Simulation summary

gaseous PtI2, name: platinum diiodide
functional: PBE0-D3(BJ)//ωB97X-D3(BJ)
remark: not checked against measurements; includes a large, rough spin-orbit shift
IE_v: 9.05 eV

gaseous SiBr2I2, name: dibromodiiodosilane
functional: PBE0-D3(BJ)//ωB97X-D3(BJ)
IE_v: 9.32 eV

gaseous Mo(OH), name: hydroxomolybdenum
functional: CCSD(T)//ωB97X-D3(BJ)
remark: not checked against measurements
IE_v: 7.65 eV
adiabatic ionisation energy: 7.58 eV
E(neutral) − E(anion) with both at the neutral equilibrium geometry: 0.76 eV
adiabatic electron affinity EA_ad: 0.80 eV
anion vertical electron detachment energy (VEDE): 0.81 eV

gaseous BF2(NH2), name: aminodifluoroborane
functional: ωB97M-V//ωB97X-D3(BJ)
IE_v: 11.49 eV

gaseous ZrClI, name: chloroiodozirconium
functional: PBE0-D3(BJ)//ωB97X-D3(BJ)
remark: not a one-electron transition, so may not be a spectrum's first strong band
IE_v: 7.40 eV

gaseous SiF(NCO), name: fluoro(isocyanato)silicon
functional: B2GP-PLYP-D3(BJ)//ωB97X-D3(BJ)
remark: not checked against measurements
IE_v: 10.18 eV
adiabatic ionisation energy: 9.70 eV
E(neutral) − E(anion) with both at the neutral equilibrium geometry: 0.54 eV
adiabatic electron affinity EA_ad: 0.78 eV
anion vertical electron detachment energy (VEDE): 1.00 eV

gaseous SF4Cl, name: chlorotetrafluorosulfur
functional: PBE0-D3(BJ)//ωB97X-D3(BJ)
remark: not checked against measurements
IE_v: 10.99 eV
E(neutral) − E(anion) with both at the neutral equilibrium geometry: 2.95 eV
anion vertical electron detachment energy (VEDE): 4.83 eV

gaseous AlHI, name: hydridoiodoaluminium
functional: PBE0-D3(BJ)//ωB97X-D3(BJ)
remark: not checked against measurements
IE_v: 8.00 eV
E(neutral) − E(anion) with both at the neutral equilibrium geometry: 1.23 eV
adiabatic electron affinity EA_ad: 1.77 eV
anion vertical electron detachment energy (VEDE): 2.11 eV

gaseous BaCl, name: barium monochloride
functional: ωB97M-V//ωB97X-D3(BJ)
remark: not checked against measurements
IE_v: 4.87 eV
adiabatic ionisation energy: 4.87 eV
E(neutral) − E(anion) with both at the neutral equilibrium geometry: 0.94 eV
adiabatic electron affinity EA_ad: 1.01 eV
anion vertical electron detachment energy (VEDE): 0.99 eV

gaseous Rh(OH)2, name: dihydroxorhodium
functional: CCSD(T)//ωB97X-D3(BJ)
remark: not checked against measurements
IE_v: 9.39 eV
E(neutral) − E(anion) with both at the neutral equilibrium geometry: 1.96 eV
adiabatic electron affinity EA_ad: 2.12 eV
anion vertical electron detachment energy (VEDE): 2.31 eV

gaseous RuOI2, name: diiodooxoruthenium
functional: r2SCAN-D4//ωB97X-D3(BJ)
remark: not checked against measurements; a ground state's spin is unsure
IE_v: 8.47 eV
adiabatic ionisation energy: 8.53 eV
adiabatic electron affinity EA_ad: 2.89 eV

gaseous CFClBrI, name: bromochlorofluoroiodomethane
functional: r2SCAN-D4//ωB97X-D3(BJ)
remark: this method's mean absolute error is over its lab check's limit
IE_v: 9.56 eV